Formula & Case & Theory & Remark & Result \\
\hline
otherwise clean germanium (001)-(2×1) surface & reaction SbH* → Sb* + H* (decomposition of an adsorbed fragment; the group's H moves to a surface Ge atom that is three or more bonds from its site) bridging neighbouring atoms of two dimers in one row (Ge and Ge), 2.56 nm² cell & RPBE//r²SCAN+rVV10 & r2SCAN+rVV10 missed its lab check on barriers & reaction barrier 1.16 eV; reverse barrier 1.38 eV \\
low-cristobalite SiO2(101) carrying 4.9 single (Q³) SiOH groups per 100 Å² & reaction O-SiMe(OMe)2* + H2O → O-SiMe(OH)(OMe)* + MeOH (co-reactant's ligand exchange; following O-H* + SiMe(OMe)3 → O-SiMe(OMe)2* + MeOH; the grafted Si is bonded to one O of the surface), 1.63 nm² cell & r²SCAN+rVV10 & this method missed its lab check on barriers; a higher saddle may lie on the way & activation energy E_a measured from the adsorbed state 1.20 eV; barrier height measured from the separated reactants 0.44 eV; reverse activation energy relative to the adsorbed products 1.21 eV \\
F-terminated Si(100)-(2×1) (one F per dimer atom) & etch step (*Si)2SiF2 + Br2(g) → (*Si)SiBrF2 + *SiBr (Br2 breaking the Si-Si back bond; once the site has reacted with 1 F2), 1.18 nm² cell & HSE06-D3(BJ)//r²SCAN+rVV10 with a ωB97M-V cluster correction & r2SCAN+rVV10 missed its lab check on barriers; a lower path may exist & E_a (from the adsorbed state) 1.30 eV; energy of the transition state with respect to the infinitely separated reactants 1.04 eV; reverse barrier 2.62 eV; effective barrier (largest energy rise from an earlier to a later state along the pathway) 1.30 eV \\
β-Si3N4(0001) with 6.0 NH2 and 6.0 NH per nm² & etch step (*N)2(*NH)SiCl + Cl2(g) → (*N)(*NH)SiCl2 + *NCl (Cl2 breaking the Si-N back bond (to *N)), 1.50 nm² cell & r²SCAN+rVV10 & this method missed its lab check on barriers; a lower path may exist & E_a (from the adsorbed state) 3.76 eV; energy of the transition state with respect to the infinitely separated reactants 3.01 eV; E_a,rev (from an intermediate) 0.65 eV; effective barrier (largest energy rise from an earlier to a later state along the pathway) 3.76 eV \\